{"formula": "Mn3CuAu", "sg": "P4/nmm", "xc": "r²SCAN, from the Fermi surface", "direction-averaged plasma frequency [eV]": 4.20}
{"formula": "CaAu2", "sg": "I4/mmm", "case": "wavelength: 633, thickness: 10", "xc": "PBE, for the best-conducting or the mean polarisation", "ħω_p of the lowest plasmon (most conductive polarisation or polarisation average) [eV]": 2.79}
{"formula": "Th4Si3Te2", "sg": "P-3m1", "xc": "GGA-PBEsol", "shear modulus G [GPa]": 42, "Young modulus [GPa]": 109}
{"formula": "potassium sodium niobate", "sg": "R3", "xc": "HSE06", "calculated E_gap [eV]": 3.77}
{"formula": "manganese tetrafluoride", "sg": "Pna21", "expt.": "MnF4 (phase not stated): formation enthalpy = -1108 kJ/mol, or -2.297 eV/atom (298 K)", "xc": "r²SCAN+U", "formation energy per atom [eV per atom]": -2.41}
{"formula": "Cs2BiReO6", "sg": "R3", "xc": "HSE06", "calculated E_gap [eV]": 3.89}
{"formula": "DyCuW2O8", "sg": "P-1", "xc": "r²SCAN", "remark": "4f levels left out", "calculated E_gap [eV]": 1.30}
{"formula": "lead metavanadate", "sg": "P-31m", "xc": "r²SCAN", "energy separation to the next band at the valence band maximum [eV]": 1.92, "smallest vertical gap to the next band up among states near the conduction band edge [eV]": 0.48, "closest approach in energy of the top valence band to the next lower band around the VBM [eV]": 1.81, "electron Fermi surface complexity factor": 7.2}
{"formula": "V2ReSi6", "sg": "C222", "xc": "r²SCAN", "density [g cm⁻³]": 6.71, "E_compound − E_competing phases [meV atom⁻¹]": 19, "cohesive energy per atom [eV per atom]": 5.41, "DOS at the Fermi level [per eV per atom]": 0.35}
{"formula": "CaFe2O4-type BaLa2O4", "xc": "r²SCAN, of the electrons alone, at long wavelengths", "refractive index n": 2.055, "optical birefringence": 0.041}
{"formula": "CuPt-ordered In2SbAs", "sg": "R3m", "xc": "r²SCAN+rVV10", "mean atomic volume [A^3/atom]": 31.4}
{"formula": "K3S2", "sg": "Immm", "xc": "the Bethe-Salpeter equation (on r²SCAN's bands)", "Bethe-Salpeter binding energy E_b of the first singlet exciton [eV]": 1.939, "E(first bright exciton) − E(S_1) [meV]": 1394, "energy difference ΔE between the first non-dark singlet state and the lowest singlet state [meV]": 49, "first bright exciton's total oscillator strength [per nm³]": 0.54, "oscillator strength f of the lowest-energy bright exciton, maximized over light polarization [per nm³]": 1.6, "singlet–triplet energy gap ΔE_ST [meV]": 672.0}
{"formula": "lanthanum phosphate", "sg": "P21/c", "xc": "r²SCAN", "net magnetic moment μ [μB per atom]": 0.00}
{"formula": "Na2PbS2", "sg": "P-3m1", "xc": "DD-r²SCANH with spin-orbit coupling", "calculated E_gap [eV]": 2.53}
{"formula": "Rb2TeI2Br4", "sg": "I4/m", "xc": "r²SCAN+rVV10", "net magnetic moment μ [μB per atom]": 0.00}
{"formula": "Pb3GeBr8", "sg": "R-3m", "xc": "vdW-DF3-opt2", "mean atomic volume [A^3/atom]": 33.4}
{"formula": "TaNS", "sg": "Pmmn", "xc": "r²SCAN, of the electrons alone, at long wavelengths", "refractive index n": 2.974, "optical birefringence": 1.265}
{"formula": "Na4BaAs2", "sg": "R-3m", "xc": "DD-RSH-CAM with spin-orbit coupling", "calculated DD-RSH-CAM direct–fundamental gap difference E_g,dir − E_g [eV]": 0.00}
{"formula": "Au3InSb2", "sg": "Cmcm", "xc": "r²SCAN+rVV10", "solar absorptance of a flat surface [%]": 24, "Q_LSP (−ε′/ε″) at 633 nm": 1.10, "reflectance R at λ = 633 nm [%]": 78, "daylight transmittance at a film thickness of 10 nm [%]": 21, "reflectance difference between polarizations at 633 nm [points]": 2, "mean imaginary relative permittivity ε″ due to interband transitions in the 800–2500 nm range": 67.9}
{"formula": "Pt4Al5Si3", "sg": "P-42m", "case": "wavelength: 585, thickness: 10", "xc": "PBEsol, from the optical spectrum", "Drude plasma frequency [eV]": 5.73}
{"formula": "KRuHgAs", "sg": "P4/nmm", "xc": "a learned potential, on a structure that the potential relaxed and DFT didn't", "equilibrium volume V_0 from ML force field relaxation only (no DFT relaxation) [A^3/atom]": 25.09, "ΔE_f with both energy and relaxation from an ML potential instead of DFT [eV per atom]": -0.318, "ΔE_MLIP vs. competing phases (MLIP-relaxed, not DFT-relaxed) [meV atom⁻¹]": 26}
{"formula": "LuAg4In", "sg": "F-43m", "xc": "phonons alone in PBEsol, at 300 K", "electron mean free path at 300 K [nm]": 21.4}
{"formula": "AgGaSiTe4", "sg": "I-4", "xc": "r²SCAN+rVV10", "formation energy per atom [eV per atom]": -0.18}
{"formula": "SrO", "sg": "P63/mmc", "xc": "the Bethe-Salpeter equation (on r²SCAN's bands)", "Bethe-Salpeter binding energy E_b of the first singlet exciton [eV]": 0.624, "E(first bright exciton) − E(S_1) [meV]": 88, "first bright exciton's total oscillator strength [per nm³]": 1.42, "oscillator strength f of the lowest-energy bright exciton, maximized over light polarization [per nm³]": 4.3, "singlet–triplet energy gap ΔE_ST [meV]": 33.6}